Relaxed structures from a DFT study of these cases:
- an O vacancy with added 2 H near the interface of Al2O3 on Al0.25Ga0.75N(0001)
- an O vacancy near the interface of Al2O3 on Al0.25Ga0.75N(0001)

They can include metastable forms and reference structures, such as a clean host or a free molecule. Learned potentials proposed many of the starting structures, and made any amorphous part.

A periodic cell (Al71Ga56H6N75O78), relaxed in r2SCAN:
286
Lattice="11.4785 0 0 -0.4415 11.47 0 -0.3357 -0.4538 23.5157" pbc="T T T"
N 3.491 0.875 0.036
N 5.576 3.17 0.068
N 10.948 4.803 0.069
N 7.835 5.493 0.069
N 0.796 10.084 0.071
N 0.36 1.682 0.201
N 8.723 2.4 0.162
N 2.539 4.002 0.152
N 4.703 6.29 0.231
N 6.912 8.59 0.183
N 6.534 0.16 0.325
N 1.728 7.082 0.283
N 10.022 7.848 0.341
N 3.936 9.318 0.251
N 9.107 10.925 0.338
Al 5.174 1.452 0.743
Ga 2.183 2.179 0.731
Ga 10.482 3.023 0.727
Ga 7.35 3.722 0.693
Ga 4.326 4.461 0.79
Ga 1.205 5.252 0.791
Ga 9.572 5.988 0.789
Ga 6.541 6.759 0.784
Ga 2.56 10.615 0.767
Ga 10.953 11.342 0.805
Al 8.282 0.724 0.887
Al 3.477 7.569 0.858
Ga 0.343 8.346 0.854
Ga 8.655 9.095 0.907
Al 5.657 9.832 0.855
N 5.177 1.389 2.687
N 2.16 2.167 2.708
N 10.523 2.973 2.695
N 7.403 3.726 2.697
N 4.324 4.49 2.748
N 6.529 6.8 2.744
N 3.401 7.56 2.745
N 5.662 9.891 2.747
N 2.557 10.665 2.73
N 8.243 0.683 2.768
N 1.242 5.304 2.756
N 9.617 6.011 2.759
N 0.395 8.305 2.798
N 8.724 9.093 2.824
N 10.952 11.372 2.752
Al 6.509 0.18 3.345
Al 3.449 0.93 3.34
Ga 0.369 1.701 3.346
Ga 8.746 2.478 3.348
Ga 5.648 3.191 3.327
Ga 2.551 3.977 3.341
Ga 10.955 4.747 3.373
Ga 7.84 5.503 3.357
Ga 4.76 6.285 3.357
Al 1.686 7.042 3.374
Ga 10.069 7.803 3.377
Ga 6.953 8.579 3.408
Ga 3.875 9.363 3.353
Ga 0.811 10.114 3.394
Ga 9.168 10.892 3.393
N 6.537 0.174 5.249
N 3.421 0.896 5.259
N 0.327 1.723 5.309
N 8.802 2.476 5.312
N 5.663 3.212 5.289
N 2.561 3.977 5.299
N 10.946 4.705 5.34
N 7.828 5.545 5.318
N 4.816 6.316 5.319
N 1.686 7.035 5.274
N 10.049 7.84 5.337
N 3.86 9.387 5.309
N 0.843 10.128 5.343
N 7.004 8.562 5.363
N 9.187 10.838 5.35
Ga 8.302 0.682 5.924
Ga 5.193 1.426 5.901
Ga 2.112 2.192 5.938
Al 10.522 2.958 5.942
Ga 7.436 3.732 5.915
Ga 4.339 4.508 5.887
Ga 1.242 5.255 5.944
Ga 9.626 6.024 5.915
Al 6.551 6.808 5.914
Ga 3.451 7.58 5.917
Ga 0.367 8.326 5.925
Al 8.747 9.086 5.932
Ga 5.654 9.865 5.925
Al 2.569 10.631 5.923
Ga -0.073 -0.08 5.954
N 4.303 4.502 7.834
N 6.567 6.812 7.809
N 8.769 9.099 7.836
N 2.598 10.605 7.824
N -0.033 -0.047 7.915
N 8.311 0.71 7.887
N 5.188 1.442 7.855
N 2.081 2.23 7.921
N 10.524 2.905 7.855
N 7.47 3.698 7.875
N 1.289 5.229 7.924
N 9.653 6.011 7.863
N 3.474 7.624 7.876
N 0.387 8.316 7.874
N 5.621 9.873 7.882
Ga 5.656 3.235 8.428
Ga 4.797 6.299 8.422
Ga 6.533 0.194 8.507
Ga 3.419 0.924 8.499
Al 0.353 1.693 8.539
Al 8.781 2.448 8.467
Al 2.607 3.969 8.471
Ga 10.95 4.715 8.493
Ga 7.874 5.522 8.459
Ga 1.72 7.056 8.5
Ga 10.096 7.801 8.481
Ga 6.987 8.614 8.473
Al 3.888 9.382 8.474
Ga 0.834 10.098 8.52
Ga 9.221 10.889 8.496
N 8.815 2.464 10.358
N 5.634 3.268 10.366
N 2.702 3.977 10.381
N 7.865 5.531 10.412
N 4.832 6.281 10.356
N 10.121 7.779 10.418
N 6.964 8.687 10.445
N 3.894 9.423 10.375
N 9.245 10.888 10.441
N 6.496 0.208 10.474
N 3.392 0.894 10.468
N 0.323 1.691 10.495
N 10.943 4.693 10.466
N 1.766 7.037 10.481
N 0.88 10.053 10.481
Ga 7.435 3.707 10.899
Ga 1.297 5.207 10.882
Ga 5.147 1.512 11.009
Al 4.425 4.558 10.982
Ga 6.576 6.85 10.996
Ga 3.565 7.612 10.979
Ga 8.806 9.11 10.994
Al 5.616 9.928 11.025
Ga 8.317 0.682 11.086
Ga 2.107 2.233 11.053
Al 10.488 2.943 11.068
Ga 9.625 6.022 11.098
Ga 0.398 8.264 11.126
Al 2.575 10.605 11.094
Ga -0.027 -0.176 11.17
H 8.356 0.64 12.622
H 6.781 7.125 12.62
O 7.309 3.324 12.72
O 1.308 5.011 12.711
O 4.721 1.999 12.834
O 4.818 4.767 12.751
O 4.114 7.506 12.775
O 9.124 8.967 12.804
O 5.331 9.95 12.769
O 10.404 3.045 12.906
O 9.189 6.176 12.902
O 2.593 10.777 12.878
O 1.855 2.418 12.974
O 0.359 7.899 13.016
O -0.201 10.753 12.974
Al 5.682 3.346 13.612
Al 8.334 7.639 13.637
Al 0.553 3.625 13.681
Al 8.728 2.958 13.76
Al 4.142 6.057 13.808
Al 0.947 6.396 13.766
Al 5.303 8.442 13.841
Al 10.66 9.217 13.946
Al 4.123 10.831 13.864
Al 3.298 2.157 13.959
Al 1.159 11.177 14.171
O -0.264 5.265 14.496
O 2.55 6.253 14.623
O 7.008 8.678 14.577
O 8.718 1.411 14.659
Al 9.501 5.766 14.687
H 7.83 6.469 14.748
O 5.586 0.423 14.841
O 4.081 3.527 14.81
O 3.163 0.637 14.931
O 5.358 6.783 14.866
O 9.872 7.7 14.904
O 4.215 9.376 14.919
O 8.705 4.216 14.952
O 9.516 10.302 15.036
O 0.499 0.841 15.079
O 6.621 2.929 15.092
O 0.789 9.675 15.111
Al 10.212 0.545 15.246
O 0.932 3.38 15.422
Al 7.062 1.149 15.462
Al 8.024 9.684 15.704
Al 6.684 7.267 16.123
Al 7.335 4.124 16.313
Al -0.05 4.798 16.334
Al 4.548 0.768 16.381
Al 2.395 6.422 16.394
O 7.295 11.089 16.391
Al 0.592 1.976 16.593
Al 4.177 3.799 16.563
O 9.815 5.731 16.58
Al 4.059 9.093 16.624
O 0.736 6.309 16.684
O 2.563 8.151 16.747
O 10.341 1.367 16.776
Al 9.765 7.519 16.803
O 8.12 8.312 16.788
Al 1.024 9.142 16.767
O 7.339 5.867 16.959
O 6.152 1.358 17.071
O 3.715 2.2 17.126
O 5.365 8.027 17.207
O 5.734 4.116 17.265
O 3.179 5.113 17.252
O 10.838 8.844 17.29
O 3.955 10.707 17.34
O -0.159 3.485 17.567
O 8.497 3.7 17.622
Al 7.18 0.313 17.951
Al 9.64 2.449 17.983
O 1.489 1.346 18.055
Al 8.632 5.459 18.234
O 1.563 9.824 18.376
O 8.505 1.138 18.652
O 9.665 7.014 18.705
Al 3.264 2.219 18.852
Al 5.071 7.566 18.916
Al 10.286 9.287 18.934
Al 5.794 4.486 19.024
Al 1.523 -0.073 19.137
O 5.908 10.72 19.099
O 2.127 3.599 19.223
O 4.601 5.903 19.248
O 3.737 8.722 19.246
O 8.673 10.024 19.193
O -0.638 10.964 19.196
Al 2.873 5.245 19.26
O 1.639 6.572 19.291
Al 4.088 10.571 19.257
Al 0.313 3.364 19.371
O 3.385 0.516 19.511
O 10.572 2.08 19.487
Al 1.907 8.358 19.507
Al 9.846 0.433 19.582
O 4.758 3.129 19.585
O 10.757 4.807 19.639
O 7.407 5.071 19.58
Al -0.272 6.543 19.67
Al 7.106 9.605 19.729
O 6.488 8.01 19.791
O 0.051 8.411 19.905
O 1.567 -0.36 21.044
O 3.001 5.059 21.19
O 3.969 10.505 21.205
O 9.279 0.53 21.298
O 6.691 1.956 21.254
O 0.563 3.422 21.277
O 2.011 8.569 21.323
O 3.39 2.188 21.475
Al 5.211 2.83 21.451
O 8.905 3.756 21.466
O 5.744 4.655 21.466
Al 7.557 5.022 21.472
O 10.796 6.341 21.468
O 7.228 9.664 21.497
Al 3.168 0.365 21.576
Al 10.595 4.47 21.59
O 7.997 6.829 21.588
O 4.803 7.536 21.589
O 10.008 9.204 21.637
Al 0.443 9.504 21.64
Al 8.317 2.044 21.781
Al 2.236 3.544 21.788
Al 6.607 7.978 21.751
Al 4.44 5.796 21.886
Al 3.639 8.892 21.899
Al 9.597 7.464 22.033
Al 8.733 10.399 22.035
H 0.032 1.218 22.694
H 6.227 -0.3 22.814
H 1.353 6.652 22.778

A periodic cell (Al71Ga56H6N75O78, charge +2), relaxed in r2SCAN:
286
Lattice="11.4785 0 0 -0.4415 11.47 0 -0.3357 -0.4538 23.5157" pbc="T T T"
N 3.489 0.886 0.016
N 5.571 3.181 0.036
N 2.52 4.005 0.127
N 10.939 4.802 0.126
N 7.833 5.501 0.065
N 0.797 10.091 0.059
N 0.351 1.682 0.2
N 8.716 2.402 0.156
N 4.705 6.297 0.199
N 6.911 8.595 0.182
N 3.937 9.329 0.25
N 6.531 0.164 0.316
N 1.727 7.083 0.281
N 10.031 7.846 0.336
N 9.106 10.921 0.339
Al 5.172 1.458 0.729
Ga 2.177 2.179 0.723
Ga 7.343 3.723 0.69
Ga 10.47 3.005 0.752
Ga 4.316 4.468 0.766
Ga 1.213 5.257 0.813
Ga 9.559 6.003 0.819
Ga 6.531 6.767 0.783
Al 3.478 7.574 0.849
Ga 2.558 10.623 0.763
Ga 10.951 11.337 0.809
Al 8.277 0.72 0.886
Ga 0.348 8.353 0.855
Ga 8.656 9.093 0.909
Al 5.657 9.837 0.859
N 5.172 1.382 2.675
N 2.155 2.157 2.699
N 10.515 2.959 2.707
N 7.395 3.719 2.69
N 4.317 4.482 2.726
N 6.521 6.791 2.74
N 3.397 7.551 2.738
N 5.657 9.881 2.747
N 2.551 10.656 2.725
N 8.237 0.672 2.766
N 1.238 5.295 2.764
N 9.608 6.005 2.772
N 0.391 8.296 2.799
N 8.72 9.08 2.826
N 10.948 11.358 2.755
Al 6.501 0.169 3.342
Al 3.445 0.918 3.332
Ga 0.367 1.686 3.345
Ga 8.733 2.464 3.347
Ga 5.637 3.182 3.316
Ga 2.55 3.964 3.334
Ga 10.948 4.736 3.374
Ga 7.828 5.493 3.358
Ga 4.751 6.273 3.35
Al 1.682 7.035 3.375
Ga 10.067 7.797 3.385
Ga 6.947 8.571 3.408
Ga 3.872 9.354 3.351
Ga 0.81 10.102 3.397
Ga 9.163 10.88 3.393
N 6.527 0.147 5.249
N 3.415 0.87 5.254
N 0.324 1.698 5.309
N 8.79 2.452 5.311
N 5.651 3.189 5.282
N 2.557 3.955 5.292
N 10.936 4.686 5.34
N 7.818 5.524 5.319
N 4.804 6.294 5.314
N 1.675 7.017 5.279
N 10.041 7.817 5.348
N 3.855 9.366 5.31
N 6.995 8.543 5.365
N 0.837 10.101 5.352
N 9.18 10.815 5.355
Ga -0.078 -0.106 5.946
Ga 8.289 0.656 5.913
Ga 5.185 1.4 5.892
Ga 2.114 2.169 5.923
Al 10.513 2.934 5.923
Ga 7.423 3.708 5.9
Ga 4.33 4.486 5.882
Ga 1.236 5.23 5.928
Ga 9.614 6 5.914
Al 6.538 6.789 5.903
Ga 3.441 7.56 5.911
Ga 0.356 8.301 5.934
Al 8.737 9.062 5.932
Ga 5.645 9.84 5.932
Al 2.565 10.606 5.923
N 10.516 2.873 7.837
N 4.294 4.469 7.836
N 6.553 6.788 7.798
N 8.76 9.063 7.846
N 2.59 10.57 7.835
N -0.037 -0.083 7.919
N 8.295 0.672 7.884
N 5.178 1.399 7.853
N 2.087 2.197 7.909
N 7.456 3.663 7.864
N 1.279 5.189 7.914
N 9.634 5.972 7.877
N 3.453 7.594 7.873
N 0.365 8.275 7.905
N 5.609 9.831 7.907
Al 8.772 2.413 8.433
Ga 5.645 3.19 8.405
Ga 7.836 5.489 8.434
Ga 4.784 6.277 8.406
Ga 6.519 0.156 8.51
Ga 3.413 0.888 8.497
Al 0.358 1.67 8.494
Al 2.596 3.934 8.461
Ga 10.948 4.675 8.465
Ga 1.713 7.003 8.485
Ga 10.066 7.758 8.482
Ga 6.983 8.57 8.48
Al 3.871 9.338 8.49
Ga 0.834 10.062 8.513
Ga 9.208 10.859 8.472
N 8.811 2.423 10.327
N 4.812 6.255 10.327
N 0.341 1.676 10.439
N 5.628 3.206 10.351
N 2.685 3.937 10.387
N 7.798 5.483 10.396
N 3.87 9.365 10.406
N 9.243 10.86 10.43
N 6.48 0.159 10.502
N 3.383 0.85 10.481
N 10.937 4.635 10.458
N 1.738 6.966 10.478
N 10.069 7.7 10.473
N 6.987 8.636 10.469
N 0.875 10.005 10.513
Ga 7.425 3.652 10.85
Al 4.427 4.524 10.914
Ga 1.279 5.147 10.915
Ga 5.127 1.473 11.025
Ga 2.109 2.192 11.049
Al 10.491 2.882 11.016
Ga 9.554 5.878 11.011
Ga 3.533 7.535 11.004
Ga 0.388 8.196 11.031
Ga 8.799 9.1 10.999
Al 5.616 9.854 11.002
Ga -0.018 -0.149 11.068
Ga 8.307 0.653 11.056
Ga 6.527 6.808 11.064
Al 2.579 10.575 11.138
H 8.402 0.659 12.595
H 6.476 7.075 12.65
O 7.385 3.32 12.704
O 4.841 4.715 12.661
O 5.354 9.757 12.746
O 1.316 4.877 12.776
O 3.891 7.304 12.826
O 9.479 9.108 12.82
O 4.714 2.055 12.873
O 10.425 2.923 12.856
O 9.14 6.013 12.903
O 2.66 10.84 12.943
O -0.102 11.088 12.912
O 1.842 2.307 13.007
O 0.194 7.604 12.982
Al 9.895 7.505 13.285
Al 5.765 3.367 13.499
Al 8.794 2.828 13.689
Al 0.502 3.484 13.702
Al 3.873 5.739 13.803
Al 5.261 8.209 13.756
Al 4.209 10.618 13.826
Al 0.882 6.208 13.854
Al 3.319 2.321 13.998
Al 10.69 9.868 13.972
Al 1.672 0.026 14.157
O 11.051 5.206 14.543
O 8.6 1.329 14.645
H 6.03 5.991 14.714
O 2.404 6.207 14.738
O 5.476 0.339 14.815
O 3.954 3.856 14.783
O 5.185 6.513 14.8
O 6.768 8.556 14.781
Al 9.195 5.638 14.867
O 4.159 9.187 14.873
O 8.872 3.91 15.031
O 9.766 7.445 15.015
O 0.743 9.886 15.044
O 0.327 0.901 15.085
O 3.033 0.91 15.059
O 6.484 2.924 15.077
O 9.42 10.334 15.097
Al 10.052 0.584 15.371
Al 6.957 1.085 15.421
O 0.905 3.375 15.44
O 7.409 5.82 15.55
Al 7.936 9.563 15.689
Al 6.688 7.365 16.135
Al 7.369 4.075 16.223
Al -0.155 4.74 16.325
Al 4.46 0.81 16.364
O 7.246 11.022 16.37
Al 2.238 6.441 16.494
Al 0.533 1.981 16.611
Al 4.246 3.978 16.579
Al 4.006 9.048 16.602
O 2.437 8.187 16.715
Al 0.983 9.286 16.727
O 9.66 5.644 16.783
O 0.573 6.263 16.765
O 10.273 1.335 16.879
Al 9.811 7.452 16.883
O 8.115 8.213 16.867
O 6.123 1.346 17.025
O 3.801 2.359 17.111
O 5.844 4.446 17.244
O 5.298 7.9 17.187
O 10.821 8.886 17.236
O 3.167 5.205 17.318
O 3.919 10.7 17.265
O -0.231 3.454 17.565
O 8.407 3.701 17.674
Al 7.147 0.29 17.916
O 1.501 1.365 18.004
Al 9.539 2.424 18.028
O 1.554 9.889 18.347
Al 9.035 5.268 18.548
O 8.437 1.12 18.681
Al 3.269 2.283 18.819
O 9.749 7.149 18.775
Al 10.266 9.268 18.928
Al 5.048 7.587 18.951
Al 1.504 -0.03 19.127
Al 5.852 4.561 19.085
O 5.873 10.706 19.06
O 2.081 3.625 19.21
O 3.717 8.752 19.168
O 8.659 10.041 19.183
Al 4.059 10.601 19.216
O -0.653 10.975 19.175
Al 2.883 5.259 19.274
O 4.612 5.933 19.31
O 1.642 6.6 19.294
Al 0.248 3.404 19.359
O 3.394 0.567 19.455
O 10.515 2.106 19.515
O 4.77 3.196 19.541
O 10.603 4.881 19.475
Al 1.911 8.412 19.485
Al 9.817 0.414 19.581
O 7.499 5.161 19.561
Al -0.214 6.609 19.692
Al 7.091 9.631 19.728
O 6.493 8.029 19.768
O 0.092 8.471 19.915
O 1.569 -0.32 21.019
O 6.7 2.004 21.217
O 0.524 3.57 21.22
O 3.002 5.077 21.18
O 3.955 10.531 21.165
O 9.273 0.531 21.301
O 2.033 8.602 21.306
O 3.378 2.222 21.433
Al 5.211 2.853 21.437
O 5.771 4.691 21.402
O 10.796 6.313 21.448
O 8.913 3.785 21.469
Al 7.571 5.06 21.524
O 7.216 9.687 21.492
Al 3.168 0.394 21.562
O 8.005 6.858 21.593
O 4.804 7.577 21.563
O 10.006 9.207 21.622
Al 0.455 9.534 21.625
Al 10.566 4.487 21.739
Al 8.316 2.048 21.778
Al 2.216 3.576 21.766
Al 6.61 8.003 21.756
Al 4.447 5.829 21.85
Al 3.644 8.93 21.907
Al 9.609 7.476 22.031
Al 8.731 10.401 22.039
H 0.008 1.201 22.693
H 6.23 -0.305 22.806
H 1.357 6.647 22.775

A periodic cell (Al71Ga56H6N75O78, charge +2), relaxed in r2SCAN:
286
Lattice="11.4785 0 0 -0.4415 11.47 0 -0.3357 -0.4538 23.5157" pbc="T T T"
N 3.489 0.89 0.019
N 5.577 3.183 0.041
N 2.524 4.004 0.135
N 10.944 4.8 0.127
N 7.836 5.498 0.063
N 0.801 10.093 0.057
N 0.353 1.684 0.203
N 8.715 2.399 0.153
N 4.708 6.297 0.203
N 6.911 8.595 0.182
N 6.531 0.163 0.32
N 1.729 7.082 0.279
N 10.035 7.848 0.316
N 3.936 9.33 0.256
N 9.113 10.921 0.335
Al 5.174 1.461 0.735
Ga 2.178 2.181 0.734
Ga 7.346 3.723 0.697
Ga 10.469 3.005 0.755
Ga 4.321 4.467 0.774
Ga 1.215 5.256 0.819
Ga 9.562 6.005 0.814
Ga 6.535 6.765 0.787
Ga 2.56 10.628 0.77
Ga 10.955 11.34 0.815
Al 8.278 0.718 0.888
Al 3.479 7.572 0.854
Ga 0.348 8.353 0.852
Ga 8.659 9.091 0.902
Al 5.658 9.836 0.866
N 5.168 1.386 2.68
N 2.151 2.16 2.708
N 10.509 2.961 2.709
N 7.394 3.719 2.696
N 4.315 4.484 2.734
N 6.518 6.793 2.743
N 3.394 7.553 2.741
N 2.55 10.661 2.729
N 8.234 0.674 2.768
N 1.235 5.296 2.768
N 9.604 6.009 2.767
N 0.387 8.299 2.795
N 8.716 9.083 2.819
N 5.653 9.884 2.753
N 10.944 11.363 2.757
Al 6.497 0.173 3.348
Al 3.442 0.924 3.344
Ga 5.635 3.184 3.328
Ga 2.547 3.967 3.345
Ga 0.362 1.691 3.354
Ga 8.73 2.465 3.358
Ga 10.943 4.738 3.377
Ga 7.826 5.495 3.363
Ga 4.749 6.276 3.359
Al 1.678 7.038 3.378
Ga 10.061 7.801 3.383
Ga 6.945 8.573 3.412
Ga 3.866 9.356 3.357
Ga 0.806 10.107 3.398
Ga 9.157 10.882 3.397
N 6.517 0.155 5.255
N 3.409 0.878 5.267
N 0.316 1.707 5.316
N 8.782 2.455 5.324
N 5.645 3.193 5.295
N 2.55 3.959 5.303
N 10.925 4.688 5.341
N 7.809 5.528 5.323
N 4.796 6.299 5.324
N 1.666 7.021 5.28
N 10.027 7.824 5.34
N 3.842 9.37 5.317
N 0.829 10.113 5.348
N 6.984 8.547 5.369
N 9.167 10.82 5.358
Ga 8.277 0.66 5.929
Ga 5.179 1.406 5.912
Ga 2.102 2.174 5.94
Al 10.505 2.939 5.941
Ga 7.418 3.714 5.918
Ga 4.324 4.49 5.893
Ga 1.223 5.233 5.935
Ga 9.607 6.007 5.913
Al 6.532 6.792 5.915
Ga 3.43 7.564 5.92
Ga 0.343 8.313 5.921
Al 8.725 9.068 5.938
Ga 5.633 9.847 5.933
Al 2.554 10.614 5.932
Ga 11.389 -0.097 5.95
N 4.286 4.474 7.849
N 6.543 6.79 7.814
N 8.737 9.071 7.85
N 2.575 10.581 7.845
N -0.056 -0.072 7.916
N 8.273 0.676 7.902
N 5.173 1.408 7.878
N 2.071 2.205 7.929
N 10.505 2.878 7.859
N 7.449 3.673 7.884
N 1.258 5.192 7.916
N 9.625 5.983 7.866
N 3.437 7.596 7.889
N 0.343 8.297 7.872
N 5.587 9.842 7.904
Ga 5.64 3.201 8.431
Ga 4.775 6.278 8.413
Ga 6.502 0.15 8.541
Ga 3.402 0.9 8.511
Al 0.343 1.667 8.524
Al 8.761 2.414 8.454
Al 2.583 3.948 8.471
Ga 10.921 4.691 8.488
Ga 7.847 5.499 8.455
Ga 1.664 7.021 8.464
Ga 10.06 7.767 8.483
Ga 6.955 8.587 8.479
Al 3.856 9.349 8.491
Ga 0.805 10.071 8.515
Ga 9.196 10.866 8.48
N 8.802 2.416 10.347
N 5.629 3.223 10.383
N 2.678 3.964 10.395
N 7.826 5.501 10.419
N 4.803 6.266 10.356
N 1.659 6.993 10.431
N 10.063 7.728 10.439
N 3.843 9.361 10.42
N 9.219 10.86 10.429
N 3.378 0.866 10.501
N 0.325 1.66 10.483
N 10.9 4.663 10.479
N 6.928 8.651 10.467
N 0.843 10.02 10.49
N 6.449 0.132 10.554
Ga 7.441 3.67 10.873
Ga 1.252 5.176 10.888
Ga 3.443 7.517 10.908
Ga 5.127 1.483 11.04
Al 10.485 2.899 11.026
Al 4.42 4.534 10.957
Ga 6.541 6.816 11.014
Ga 8.773 9.087 10.959
Ga -0.057 -0.192 11.141
Ga 8.296 0.642 11.077
Ga 2.097 2.214 11.055
Ga 9.568 5.971 11.126
Ga 0.339 8.231 11.111
Al 5.56 9.833 11.079
Al 2.533 10.576 11.099
H 8.371 0.63 12.615
H 6.77 7.117 12.647
O 7.423 3.312 12.719
O 4.876 4.741 12.701
O 1.255 5.016 12.742
O 3.549 7.206 12.759
O 9.105 8.972 12.79
O 4.755 2.037 12.917
O 10.464 2.971 12.863
O 5.203 9.673 12.885
O 2.553 10.764 12.899
O 1.89 2.448 12.99
O 9.035 6.074 12.982
O 0.246 7.891 13.04
O -0.252 10.77 12.966
Al 5.814 3.382 13.528
Al 8.352 7.617 13.56
Al 8.846 2.832 13.704
Al 0.545 3.597 13.668
Al 0.863 6.398 13.79
Al 4.459 8.266 13.79
Al 3.904 5.708 13.9
H 6.554 9.24 13.948
Al 10.633 9.242 13.907
Al 3.324 2.294 14.004
Al 4.02 10.888 13.96
Al 1.123 11.183 14.136
O 8.716 1.304 14.629
O -0.358 5.34 14.574
O 7.075 8.682 14.591
O 5.051 6.871 14.749
O 3.998 3.86 14.801
Al 9.334 5.668 14.794
O 2.362 6.187 14.774
O 5.654 0.325 14.856
O 3.232 0.718 14.921
O 8.978 3.938 15.021
O 9.597 7.591 14.96
O 3.892 9.404 14.994
O 0.491 0.833 15.056
O 6.58 2.935 15.088
O 0.733 9.679 15.09
O 9.516 10.223 15.077
Al 10.212 0.476 15.245
O 0.89 3.376 15.403
O 7.445 5.876 15.379
Al 7.097 1.116 15.457
Al 6.442 7.242 15.937
Al 8.1 9.593 15.883
Al 7.462 4.161 16.155
Al -0.142 4.737 16.323
Al 4.6 0.805 16.39
O 7.319 11.025 16.436
Al 2.237 6.373 16.531
Al 0.57 1.956 16.562
Al 4.323 3.966 16.59
O 9.659 5.672 16.74
Al 3.895 9.085 16.745
O 10.334 1.286 16.774
O 2.397 8.116 16.808
Al 0.908 9.177 16.765
O 0.608 6.168 16.941
Al 9.624 7.449 16.919
O 7.915 8.129 16.851
O 6.214 1.38 17.054
O 3.843 2.329 17.053
O 5.248 7.94 17.144
O 5.915 4.521 17.202
O 3.226 5.164 17.325
O 10.714 8.838 17.259
O 3.969 10.755 17.345
O -0.219 3.416 17.532
O 8.461 3.696 17.631
Al 9.619 2.402 17.943
Al 7.199 0.308 17.963
O 1.555 1.349 17.963
O 1.53 9.866 18.328
Al 9.045 5.237 18.548
O 8.509 1.143 18.664
Al 3.252 2.265 18.761
O 9.684 7.098 18.792
Al 5.068 7.596 18.913
Al 10.268 9.263 18.966
Al 1.523 -0.039 19.109
Al 5.874 4.572 19.063
O 3.737 8.783 19.126
O 5.914 10.747 19.113
O 2.091 3.611 19.186
O 8.66 10.034 19.15
O -0.637 10.962 19.183
Al 0.271 3.406 19.341
Al 2.924 5.233 19.281
O 4.642 5.947 19.299
O 1.692 6.577 19.341
Al 4.104 10.636 19.266
O 10.625 4.859 19.441
O 3.396 0.575 19.476
O 10.58 2.086 19.474
O 4.76 3.217 19.484
Al 1.928 8.389 19.473
Al 9.857 0.435 19.584
O 7.517 5.123 19.564
Al -0.2 6.578 19.646
Al 7.109 9.625 19.736
O 6.49 8.036 19.766
O 0.099 8.425 19.882
O 1.577 -0.319 21.016
O 6.7 2.008 21.2
O 0.541 3.571 21.212
O 3.035 5.05 21.178
O 3.97 10.535 21.179
O 9.283 0.533 21.293
O 2.044 8.618 21.29
O 3.403 2.229 21.443
Al 5.213 2.861 21.432
O 5.777 4.686 21.4
O 10.794 6.294 21.419
O 8.928 3.774 21.467
Al 7.58 5.05 21.518
O 7.244 9.674 21.495
Al 3.171 0.405 21.566
O 8.003 6.851 21.587
O 4.804 7.58 21.567
O 10.025 9.207 21.589
Al 0.472 9.54 21.63
Al 10.58 4.478 21.742
Al 8.314 2.047 21.776
Al 2.228 3.57 21.776
Al 6.613 7.998 21.758
Al 4.459 5.828 21.857
Al 3.649 8.931 21.919
Al 9.618 7.465 22.005
Al 8.751 10.402 22.039
H 0.014 1.205 22.697
H 6.227 -0.306 22.81
H 1.358 6.641 22.773
